Calculated properties

| compound | symmetry | method | DOS near E_F (about ±0.4 eV) [states/eV per atom] |
|---|---|---|---|
| WS2 | Pmn21 | rev-vdW-DF2 | 0.297 |